First-principles data

With HSE06, we obtain for Ca2 Hf1 N4 Zn2 (C2/m) a computed band gap of 2.4 eV.
Calculations on Ni1 P1 Si1 (P21/c) with PBE yield a computed band gap of 0.0 eV.